Computed values

Mo2TeSSe2 (R3m), 1 + 1 superlattice | DFT-LDA | effective mass of electrons: 0.69 m₀
tetragonal Mg3AsP (#111), 2 + 2 superlattice | DFT (PBEsol) | harmonic average of the effective mass of holes over crystal directions: 0.598 m₀
trigonal FeCo2Ni (#156) | DFT (PBEsol) | net spin moment: 1.54 μ_B/atom
orthorhombic TiVSiGe (#59), 1 + 1 superlattice | PET-OMat-S (machine-learned potential) | V/N: 14.6 Å3/atom
trigonal ordered PbS0.5Se0.5 (#156) | PET-MAD-S 1.6 (machine-learned potential) | bulk modulus K: 28 GPa
monoclinic ordered Sn0.5Ge0.5Se0.5S0.5 (#6), 2 + 2 superlattice | rev-vdW-DF2 | calculated E_gap: 0.61 eV
trigonal GaAlNAs (#156) | r2SCAN meta-GGA | DOS within ~0.4 eV of EF: 0.119 states/eV per atom
orthorhombic FeMnB2 (#26) | optB88-vdW | DOS within ~0.4 eV of EF: 0.579 states/eV per atom | spin polarization ratio near the Fermi energy: -42.01 % | maximum atom-resolved spin moment: 1.742 μ_B
A15 V3Ni | DFT (PBEsol) (remark: doubtful) | DOS within ~0.4 eV of EF: 1.243 states/eV per atom
rhombohedral Cs2SnBr3Cl3 (#166), 2 + 2 superlattice | r2SCAN meta-GGA | V/N: 34.5 Å3/atom
TiSe2, sheet, two layers, parallel, Se over Se | HSE06 hybrid DFT | electron affinity (EA): 5.36 eV
trigonal HfMoCN (#156), 1 + 1 superlattice | DFT (PBE) | DOS within ~0.4 eV of EF: 0.673 states/eV per atom | G_Hill: 115.5 GPa | Young's modulus (Voigt–Reuss–Hill average): 299.8 GPa | highest Γ-point phonon frequency of the simulation cell: 597.2 cm⁻¹ | Poisson's ratio (Hill): 0.298 | polycrystalline longitudinal sound velocity: 6.093 km/s
BaSrHfZrO6 (P4/mmm), 2 + 2 superlattice | DFT (PBE) | mass density: 6.679 g/cm3 | average nearest-neighbor distance: 2.255 Å | lattice parameter a: 4.187 Å | cell length c: 16.75 Å | avg. distance from Zr to its 6 NNs: 2.098 Å | avg. distance from Hf to its 6 NNs: 2.089 Å
trigonal AgGaSeTe (#156) | PET-OMat-S (machine-learned potential) | V/N: 23.4 Å3/atom
CoO2, two-dimensional crystal | rev-vdW-DF2 | net spin moment: 0.33 μ_B/atom
MoS2, two-dimensional crystal, two layers, parallel, S over a hollow | DFT-LDA (remark: doubtful) | electron affinity (EA): 4.25 eV